DFT results

When LiInP2O7 [P21] is calculated with GW (G0W0 from r2SCAN), the calculated E<sub>g</sub> is 7.78 eV.
We ran HSE06 on RbCaScF6 [Imma] and found that its calculated E<sub>g</sub> is 8.09 eV.
We ran HSE06 on C12H18N2O3S [P-1] and found that its calculated E<sub>g</sub> is 4.97 eV.
We ran HSE06 on SmMo2SbO9 [C2/c] (remark: 4f levels left out) and found that its calculated E<sub>g</sub> is 4.26 eV.